{"compound": "RhH(CO)3* → RhH(CO)2* + CO* on Rh(111)", "method": "rev-vdW-DF2", "d(Rh–O) at the transition state for the bond being cleaved [angstrom]": 2.68, "magnitude of the TS imaginary frequency with the slab atoms held fixed [cm-1]": 67, "net Bader charge of the adsorbate at the transition state [e]": -0.43, "E_ZPE(TS) − E_ZPE(IS) [eV]": -0.02}